Computed values

compound	space group	system	theory	substitution energy [eV]
Ba2MgAg3Sn4	C222	As substituting for Sn (site 1 of 3), 1 in 12	GGA-PBEsol	0.10